We ran PBEsol on off-center B on Ta's site in TaSi2 (P6_222) (remark: not checked against measurements; only metastable, as the same atoms are lower as a pair) and found that its E_f − E_f,min for B sites, Si-rich limit bounded by zero native defect formation energy is 0.60 eV.